Computed values

formula	space group	system	theory	result
CrW3C2N2	Fmm2	-2.4% biaxial strain in the (001) plane	DFT (PBEsol)	longest N bond length in the first coordination shell 2.190 Å; strain along the (001) plane normal 1.461 %
vanadium cobalt nitride V4Co4N	Imm2	-3% axial strain in the [010] direction	DFT (PBEsol)	longest N bond length in the first coordination shell 1.937 Å; average strain perpendicular to the loading direction 1.308 %
W2MoN3	Amm2	-3% biaxial strain in the (010) plane	DFT (PBE)	longest N bond length in the first coordination shell 2.181 Å; strain along the (010) plane normal 2.354 %
Nb2NAsO	P2/m	4 GPa	DFT (PBEsol)	longest N bond length in the first coordination shell 2.033 Å; (V − V0)/V0 -2.928 %